Simulation summary

H loss from CH2OH* to give HCHO* and H* on the Si-terminated (210) facet of HfSi (axis convention b < c < a) | rev-vdW-DF2 | O-H bond length in the transition state (breaking bond) 1.33 Å | imaginary frequency of the transition state (magnitude, rigid slab) 1208 cm^-1 | q_ads(TS), net Bader charge -0.86 e | zero-point energy contribution to the forward activation barrier -0.20 eV
bond-breaking step HCOOH* → HCOO* + hydrogen adatom on molybdenum (321) with a preadsorbed C6H6 density of 1.2 nm⁻², 1.67 nm² cell | rev-vdW-DF2 | O-H bond length in the transition state (breaking bond) 1.20 Å | imaginary frequency of the transition state (magnitude, rigid slab) 1135 cm^-1 | q_ads(TS), net Bader charge -1.22 e | zero-point energy contribution to the forward activation barrier -0.18 eV
CH3CH(CH3)OH* dissociation to CH3CH(CH3)O* and H* on the Rh(111) surface with 1.9 preadsorbed EtCp ligands per nm², 1.57 nm² cell | rev-vdW-DF2 | O-H bond length in the transition state (breaking bond) 1.51 Å | imaginary frequency of the transition state (magnitude, rigid slab) 595 cm^-1 | q_ads(TS), net Bader charge -0.33 e | zero-point energy contribution to the forward activation barrier -0.22 eV
the reaction CH3OH* → CH3O* + H* on Ru(0001) precovered with 9.8 CO per nm², 1.02 nm² cell | rev-vdW-DF2 (remark: the barrier may be too high, as the path starts above the reactants' lowest state) | O-H bond length in the transition state (breaking bond) 1.35 Å | imaginary frequency of the transition state (magnitude, rigid slab) 1145 cm^-1 | q_ads(TS), net Bader charge -0.15 e | zero-point energy contribution to the forward activation barrier -0.22 eV
the reaction CH3OH* → CH3O* + H* on Mo/Si-terminated tetragonal MoSi2(110) | rev-vdW-DF2 | O-H bond length in the transition state (breaking bond) 1.45 Å | imaginary frequency of the transition state (magnitude, rigid slab) 1146 cm^-1 | q_ads(TS), net Bader charge -0.58 e | zero-point energy contribution to the forward activation barrier -0.21 eV
dissociation of adsorbed CHOH into adsorbed HCO and H on the Si/Ti-terminated Ti5Si3(0001) surface | rev-vdW-DF2 (remark: the program warned about an electronic state) | O-H bond length in the transition state (breaking bond) 1.26 Å | imaginary frequency of the transition state (magnitude, rigid slab) 1285 cm^-1 | q_ads(TS), net Bader charge -1.07 e | zero-point energy contribution to the forward activation barrier -0.18 eV